DFT results

transition state in the aqueous cleavage of the P-O bond of PO(OH)2-OPO(OH)2 (a cluster model of phosphosilicate glass) by water, 3 further explicit waters, in pure water, direct path with no adduct; at this point: P-O forms, P-O breaks and 3 H transfers | ωB97M-V/SMD//B3LYP-D4 | Wiberg bond index of the P–O bond to the leaving group: 0.45 | partial charge on the central P from IAO population analysis: 2.20 e | leaving O atom charge (IAO): -0.99 e | Wiberg bond order (WBO) of the forming phosphorus–oxygen bond: 0.50
transition state in the aqueous cleavage of the P-O bond of PO(OH)2-OSi(OH)3 (a cluster model of phosphosilicate glass) by OH⁻, 3 further explicit waters, etchant at 1 mol/L, direct path with no adduct; at this point: P-O forms, P-O breaks and H transfer | ωB97M-V/SMD//B3LYP-D4 | Wiberg bond index of the P–O bond to the leaving group: 0.12 | partial charge on the central P from IAO population analysis: 2.16 e | leaving O atom charge (IAO): -0.91 e | Wiberg bond order (WBO) of the forming phosphorus–oxygen bond: 0.07
the second transition state in the aqueous cleavage of the P-O bond of PO(OH)2-OSi(OH)3 (a cluster model of phosphosilicate glass) by HF, 3 further explicit waters, etchant at 1 mol/L, associative path; at this point: P-O breaks and 2 H transfers | ωB97M-V/SMD//B3LYP-D4 | Wiberg bond index of the P–O bond to the leaving group: 0.27 | partial charge on the central P from IAO population analysis: 2.27 e | leaving O atom charge (IAO): -1.06 e
second transition state in the aqueous cleavage of the P-O bond of [PH(O)2-OPH(O)2]²⁻ by water, 3 further explicit waters, in pure water, associative path; at this point: P-O breaks | ωB97M-V/SMD//B3LYP-D4 (remark: continuum solvation is poor at so high a charge) | Wiberg bond index of the P–O bond to the leaving group: 0.26 | partial charge on the central P from IAO population analysis: 1.93 e | leaving O atom charge (IAO): -1.08 e
third transition state in the aqueous cleavage of the P-O bond of PH(O)(OCH2CH3)-OCH2CH3 by acid hydrolysis with H3O⁺, 3 further explicit waters, etchant at 1 mol/L, associative path; at this point: P-O breaks and H transfer | ωB97M-V/SMD//B3LYP-D4 | Wiberg bond index of the P–O bond to the leaving group: 0.44 | partial charge on the central P from IAO population analysis: 1.94 e | leaving O atom charge (IAO): -0.64 e